Calculated properties

Within r2SCAN+rVV10, a freestanding anatase (I41/amd) TiO2 (101) slab with 6 cation layers (2×1 in-plane supercell, bare slab, 1 Ba replacing Ti plus 1 O vacancy in a 39 Å² cell, dopants in the topmost cation layer) (remark: not checked against measurements) is found to have a mean bond-vector displacement upon doping in cation plane 1 from the face nearest the dopants of 0.89 Å, a mean bond-vector displacement upon doping in cation plane 2 from the face nearest the dopants of 0.12 Å, a mean bond-vector displacement upon doping in cation plane 3 from the face nearest the dopants of 0.05 Å, a mean bond-vector displacement upon doping in cation plane 4 from the face nearest the dopants of 0.02 Å, a mean bond-vector displacement upon doping in cation plane 5 from the face nearest the dopants of 0.01 Å and a mean bond-vector displacement upon doping in cation plane 6 from the face nearest the dopants of 0.01 Å.

Within DFT-r2SCAN, Cu at the Rh(111)/Ti(0001) coincidence interface (1.00 nm² of interface per solute atom, supercell with 16:13 surface cells, rotation angle 13.9°, in-plane strains in Ti of 1.6% and 1.6%) (remark: not checked against measurements; an idealized interface, with no sites tried inside the Ti; a lower structure may exist; the conductor would break within itself first) is found to have a solute segregation energy from a bulk Rh substitutional site to the Ti fracture surface (negative = favourable) of 0.10 eV.

an extra Rh atom in borosilicate glass with four B to 15 Si (charge 0, mean over cells' lowest sites) was studied in HSE06 on r2SCAN geometries (remark: not checked against measurements; the glass is a bond-switching model), where its solution energy relative to an isolated Rh atom equals -0.91 eV.

The complex formed by a carbon atom occupying an oxygen lattice site and a lanthanum atom occupying an aluminum lattice site in corundum (Al2O3) (charge -1, spin 1/2, about C1 symmetry, nucleus: Al with 5 O at 1.88 to 2.06 Å and 1 C at 1.89 Å, 1.89 Å from the atom with the most spin) was studied in r2SCAN on HSE06 geometries, where its ²⁷Al nuclear quadrupole coupling constant (NQCC) equals -15.4 MHz and its net unpaired spin inside the atomic Voronoi polyhedron equals 0.008 electrons.

[Ce(C10H12N2O8)(H2O)2] (solvent: water) (distorted dodecahedral, singlet, ligand bound by 2 amine N and 4 carboxyl O; ligand, in any protonation state: ethylenediaminetetraacetate) was studied in ωB97M-V/SMD//B3LYP-D4 with no outer waters, where its Wiberg bond index (WBI) for Ce–O(carboxyl) equals 0.70, its WBI of the Ce–N bond to the ligand's amino group equals 0.35 and its Wiberg bond order between Ce and coordinated water equals 0.35.

Within DFT-r2SCAN, a boron atom occupying a zinc lattice site in cubic ZnS (remark: this charge state isn't settled) is found to have a d_NN(B–S) at q = 0 of 1.99 Å, a boron displacement from the lattice site in the 0 charge state of 0.10 Å, a d_NN(B–S) at q = -1 of 1.90 Å and a boron displacement from the lattice site in the -1 charge state of 1.16 Å.

thermal ALD of Ni on Ni(111) from NiCl2, then HCOOH (doses: 10 Pa for 2 s then 100 Pa for 10 s, with 5 s purges) was studied in a mean-field microkinetic model on rev-vdW-DF2 (worse than guessing on published processes) (remark: this model missed its lab check; growth may be false or begin too cold, as the functionals may put it too far downhill; may miss an oxide, with no Hubbard U; self-limited growth), where its net growth per cycle (GPC) of Ni at 300 °C equals 1.7 atoms/nm².

Within RPBE//rev-vdW-DF2, RhF6(a) → RhF5(a) + F(a) on the Rh(111) surface with a preadsorbed oxygen density of 9.9 atoms/nm² (supercell area of 1.01 nm²) (remark: the barrier may be too high, as the path starts above the reactants' lowest state; the layer rearranges into a higher form than its reference, and a lower one may exist; the search may have missed a lower arrangement of the layer; no saddle was found on the path; it binds differently on the clean surface) is found to have an adsorbate-induced change in the proposed pathway's maximum energy with respect to the clean surface (gas reference) of 2.74 eV.

Within DFT-r2SCAN, interstitial tin (Sn_{i}) diffusion in W2N in I4_1/amd is found to have a tin Bader net charge in the minimum-energy state of -0.30 e, a Sn magnetic moment in the lowest-energy configuration of 0 μB, a ΔV_rel (ground state) of 29.3 Å^3, a shortest Sn-W distance in the lowest-energy state of 2.45 Å and a shortest Sn-N distance in the lowest-energy state of 2.83 Å.

The reaction Zr-O + HCl → Zr-Cl + H-O of one molecule with one Zr-O bond in amorphous Zr2Al2O7 (at one 2.32 Å bond picked as typical, with the attacked Zr bonded to 8 O, and the leaving O to 2 Al and 2 Zr at angles of 95°, 97° and 107° to the bond) was studied in r2SCAN+rVV10 (remark: a learned potential made the glass; other bonds change too; the molecule falls apart with no barrier; the attacked bond doesn't fully break), where its change in zero-point energy on reaction (from the free molecule and the empty glass) equals 0.18 eV.

Zn replacing Cu at the (211) twin in θ CuAl2 (areal solute density 1/0.74 nm⁻²) was studied in DFT-PBEsol (remark: not checked against measurements), where its E_seg at the most stable segregation site, relative to a substitutional site in bulk CuAl2 (negative if bound) equals -0.18 eV.

An O atom (bonded to 3 Ga; 3.25 Å from the defect) at interstitial H (charge -1; as a hydroxyl; nearest metals Ga at 2.4 Å, Ga at 2.5 Å, Ga at 2.6 Å, Ga at 3.0 Å and In at 3.1 Å) in amorphous mixed oxide of indium, gallium and zinc in the atomic proportions 1:4:1 was studied in DFT-r2SCAN (remark: such values missed their lab check; a learned potential made the glass; metals trap two of the electrons, and in HSE06 such forms are almost never as stable as charge +1), where its electric quadrupole coupling constant C_Q of the O-17 nucleus equals 6.60 MHz and its η_Q equals 0.23.

Mo on Ge's site in rutile GeO2 in P42/mnm (charge 0, spin 1, about D2h symmetry, nucleus: Ge with 6 O at 1.86 to 1.91 Å, 3.47 Å from the atom with the most spin, mean of 4 alike) was studied in DD-PBE0 on HSE06 geometries (remark: the isotropic part lacks core polarization), where its isotropic component of the germanium-73 hyperfine tensor equals -6.21 MHz and its ⁷³Ge dipolar hyperfine constant T (A∥ = a_iso + 2T) equals -0.25 MHz.

Within r2SCAN ΔSCF on r2SCAN+rVV10 geometries, an O atom (in Cl2MoO; bonded to Mo, and to Ir of the surface) of the adsorbed product of the step MoO2Cl2 → MoOCl2* + O* on Ir(111) (clean surface) (coverage = 0.98/nm2) (remark: its lab check passed, but had no case like this; the product may have lower forms) is found to have an E_B(O 1s) (E_F = 0, calibrated to one experimental line) of 530.31 eV.

The reaction AlMe2(OiPr) → AlMe(OiPr)* + Me* (dissociative adsorption) on bare (-111) surface of monoclinic HfO2 (cell area 1.31 nm²) was studied in HSE06-D3(BJ)//r2SCAN+rVV10, where its calculated thin-slab band gap including surface states before the reaction equals 5.62 eV, its highest occupied level of the slab relative to the vacuum level before the reaction equals -7.55 eV, its E_LUMO − E_vac of the slab before reaction equals -1.94 eV, its calculated E_gap (thin slab, incl. surface states, TS) equals 5.00 eV and its calculated HOMO–LUMO gap of the thin slab with adsorbed reaction products (including surface states) equals 4.38 eV.

Within RPBE, a Ge dangling bond (backed by three O) near the interface of GeO2 on Ge(110) (2.0 Å into the amorphous GeO2 from interface 2, total charge 0, reaction: Ge• + H2 → Ge-H + H) (remark: one path at one site in one model; an end point may not be fully relaxed; not checked against measurements) is found to have a forward barrier height of 1.53 eV.

W on Hf's site at the coherent twin boundary through the cations on (111) in HfN in Fm-3m was studied in DFT-r2SCAN (remark: not checked against measurements; the reference site may not be converged), where its segregation energy at the site closest to the fault plane (negative = bound) equals 0.299 eV, its segregation energy at the lowest-energy site near the fault (negative = bound) equals -0.031 eV and its Δγ per 1% of sites (dilute random solution estimate) equals 1.9 mJ/m².

Within r2SCAN ΔSCF on HSE06 geometries, a Si atom (bonded to 4 C at 1.88 to 1.91 Å; 3.7 Å from the defect's centre; 1.9 Å into the 4H-SiC from the interface) at interstitial H (charge -1; 5.5 Å into the 4H-SiC from the interface) in a stack of SiO2/4H-SiC(1-100) (remark: atoms' shifts narrowly missed their lab check; one small model of the interface; the frozen core made Si's shifts 12% too large in test molecules) is found to have a defect-induced shift in the Si 2p binding energy of the same atom of -0.47 eV.

A surface O atom (bonded to Si, and to Si of the adsorbate; 0.3 Å below the adsorbate-free surface's top heavy atom) beside the adsorbed product of the step O-Si(OEt)3* + O3 → O-Si(OEt)2(OCHMe-OOOH)* (earlier: Si(OEt)4 binds at O-H and loses OEt as EtOH) on α-cristobalite SiO2(101) surface with 4.9 single silanol groups per nm² (coverage = 0.61/nm2) was studied in r2SCAN on r2SCAN+rVV10 geometries (remark: the product may have lower forms), where its Bader atomic charge q(O) in the electronic ground state equals -1.63 e and its QTAIM charge of O in the presence of the core hole, including the hole's charge equals -0.91 e.

Within r2SCAN+rVV10, single Ga atom on freestanding 1T-HfS2 monolayer with two S vacancies at nearest sites on opposite faces (at the site of strongest binding) (remark: the spin state depends on the k-mesh) is found to have a Hirshfeld spin moment of Ga of 0.01 μB and a M_tot of 1 μB.

Within RPBE on r2SCAN geometries, Fe migration by the vacancy mechanism in RuSi in Pm-3m (on Si's site, paired with a vacancy of Si, rich limits set by the pure elements or spontaneous vacancies, ignoring other compounds) (remark: the same calculation in r2SCAN missed its lab check; diffusion in real samples may be far faster) is found to have an activation energy of diffusion with equilibrium vacancies, Ru-rich of 2.85 eV and an activation energy of diffusion with equilibrium vacancies, Si-rich of 3.32 eV.

Within DD-RSH-CAM, Ru on Ge's site in Ge4Se3S in P-1 (an ordered alloy, on the 2i site with 1 S + 2 Se neighbours at a mean 2.53 Å) is found to have a d_NN(Ru–S) at q = 0 of 2.42 Å, a ruthenium displacement from the lattice site in the 0 charge state of 0.93 Å, a d_NN(Ru–S) at q = -1 of 2.44 Å, a ruthenium displacement from the lattice site in the -1 charge state of 0.92 Å, a d_NN(Ru–Ge) at q = -2 of 2.41 Å and a ruthenium displacement from the lattice site in the -2 charge state of 0.90 Å.

Within LAK on r2SCAN geometries, a Ga atom (bonded to 4 O; 3.64 Å from the defect) at an O vacancy holding two H (charge 0; as one H on metal and a hydroxyl; the missing O was bonded to 3 In; nearest metals In at 2.0 Å, In at 2.2 Å, In at 2.3 Å, Zn at 3.0 Å and In at 3.2 Å) in amorphous InGaZnO4 (remark: such values missed their lab check; a learned potential made the glass; includes a lasting rearrangement of the glass) is found to have a ⁷¹Ga QCC (C_Q) of 24.1 MHz.

Within r2SCAN+rVV10, a short-circuited TiN(111)/Al0.67Sc0.33N(0001)/TiN(111) capacitor with a wurtzite film and Ti-terminated electrodes (8 cation planes thick, ordered alloy with zigzag chains of the rarer cation, rock-salt TiN strained to fit the film, single domain, with In in place of all the outermost cations at its top interface, polarized away from the top interface, at the interface that the polarization points toward) (remark: not checked against measurements; the electrode is strained by up to 5.6%; an interface reacted) is found to have a distance between the film's outermost cation plane and the first electrode plane of 2.59 Å, an electrode rumpling (first atomic layer) of 0.24 Å, a Bader charge summed over the near half of the electrode, per interface area of 0.15 e/nm², an average Bader charge of the film's outermost N atoms of -2.23 e and a Δz_max of the film's N beyond its outermost cations of -0.48 Å.

Al(CH3)3 adsorbed on Al-terminated Al3Ta(110) precovered with 5.7 I per nm² (1.4 nm² cell) was studied in r2SCAN+rVV10//rev-vdW-DF2 (remark: a rough estimate, and no saddle), where its energy for the molecule to squeeze through the adlayer, with the gas-phase molecule as zero equals 0.13 eV.

Within DFT-r2SCAN, a Zn atom (bonded to 4 O and 1 H; to 4 O without the defect; 2.13 Å from the defect) at an O vacancy holding one H (charge +1; as H on metal; the missing O was bonded to 2 In and 2 Zn; nearest metals Zn at 2.0 Å, In at 2.1 Å, Zn at 2.1 Å, In at 2.5 Å and Zn at 2.9 Å) in In-Zn-O in the amorphous phase (In:Zn at. ratio 1:2) (remark: such values missed their lab check; a learned potential made the glass) is found to have a C_Q(⁶⁷Zn) of 31.2 MHz and a η_Q of 0.30.

Within ωB97M-V/SMD//B3LYP-D4, TS3 for Sn–O cleavage by HF in the SnO2 cluster model Sn(OH)3-OSn(OH)3 in aqueous solution (6 further explicit waters, etchant at 1 mol/L, a path on which the metal first binds the new group; at this point: Sn-O breaks) (remark: the vibrations don't confirm a saddle) is found to have an intrinsic atomic orbital (IAO) charge on the Sn center of 2.01 e and an IAO charge on the leaving O of -0.72 e.

An In atom (bonded to 5 O; 3.94 Å from the defect) at an O vacancy (charge +2; the missing O was bonded to 2 In, 1 Ga and 1 Zn; nearest metals In at 2.3 Å, Zn at 2.3 Å, In at 2.9 Å, Ga at 2.9 Å and Ga at 3.4 Å) in amorphous mixed oxide of indium, gallium and zinc in the atomic proportions 2:3:1 was studied in HSE06 on r2SCAN geometries (remark: such values missed their lab check, which had only other elements; a learned potential made the glass), where its ¹¹⁵In quadrupole coupling C_Q (eQV_zz/h) equals -232 MHz.

Within BEEF-vdW + harmonic transition-state theory on rescaled rev-vdW-DF2 geometries and vibrations, inward diffusion of H at the Al-terminated γ-TiAl(110) surface (indices of the four-atom cell, the most weakly bound atom of an adsorbed layer of 10.2 H atoms/nm² (7 per cell), with the others left on the surface, from its most stable site on the surface to that up to 2.15 Å deep, no tunneling) (remark: not checked against measurements; rough, as the saddle is mainly a motion of other atoms) is found to have a log₁₀ rate constant (s⁻¹) at 200 °C of 0.1, a log₁₀ rate constant (s⁻¹) at 300 °C of 2.3 and a log₁₀ rate constant (s⁻¹) at 400 °C of 3.9.

Ga on Si's site next to interstitial H in 4H-SiC in P63mc (4H polytype, charge 0, on the Si site with 4 C at 1.89 to 1.90 Å, atom: Ga with 1 H at 1.70 Å and 4 C at 1.92 to 2.45 Å, part of the defect) was studied in r2SCAN ΔSCF (remark: such values missed their lab check, which had only other elements), where its Ga 2p XPS chemical shift vs. Ga on the Si site (q = -1) equals 1.31 eV, its initial-state term of ΔE_B(Ga 2p) (reference: Ga on the Si site, defect charge -1) equals 1.32 eV and its final-state screening term in ΔE_B(Ga 2p) relative to Ga_Si(q = -1) equals -0.01 eV.

An O atom (bonded to 2 In and 1 Zn; 3.26 Å from the defect) at an O vacancy (charge 0; the missing O was bonded to 3 In; nearest metals In at 1.9 Å, In at 2.0 Å, In at 2.6 Å, Ga at 2.7 Å and Ga at 3.2 Å) in amorphous mixed oxide of indium, gallium and zinc in the atomic proportions 2:1:3 was studied in DFT-r2SCAN (remark: such values missed their lab check; a learned potential made the glass), where its electric quadrupole coupling constant C_Q of the O-17 nucleus equals 3.08 MHz and its η_Q equals 0.81.

Within r2SCAN+rVV10 + harmonic transition-state theory on rescaled rev-vdW-DF2 geometries and vibrations, inward diffusion of H at the Si/Ti-terminated TiSi(210) surface (axes b < c < a, the most weakly bound atom of an adsorbed layer of 10.3 H atoms/nm² (10 per cell), with the others left on the surface, from its most stable site up to 2.15 Å deep to that 2.15 to 4.3 Å deep, no tunneling) (remark: not checked against measurements; the saddle leads to a state with another adatom moved) is found to have a log₁₀ rate constant (s⁻¹) at 200 °C of 3.2, a log₁₀ rate constant (s⁻¹) at 300 °C of 5.0 and a log₁₀ rate constant (s⁻¹) at 400 °C of 6.2.